CsNa2NbSe4 (I-42m) was studied in DFT-LDA, where its calculated band gap equals 1.6 eV. V3Se4Te2 (P3m1) was studied in r2SCAN+D3(BJ), where its calculated band gap equals 0.0 eV.